Calculated properties

Na2HgSe2 (P3m1) was studied in r²SCAN+rVV10, where its shear modulus G equals 15 GPa and its tensile modulus equals 39 GPa.

YRh5 (P6/mmm) was studied in GGA-PBE, where its shear modulus G equals 77 GPa and its tensile modulus equals 201 GPa.